We ran r2SCAN on the complex formed by a Si atom occupying a Ga lattice site and a Ga monovacancy in gallium monoarsenide (GaAs) (charge -2) and found that its Bader charge of As (one atom 4.2 Å from the defect's centre) is -0.76 e, its Bader charge of Ga (one atom 4.4 Å from the defect's centre) is 0.63 e, its Bader charge of Ga (mean over 4 atoms 5.2 Å from the defect's centre) is 0.63 e and its Bader charge of Ga (one atom 5.9 Å from the defect's centre) is 0.64 e.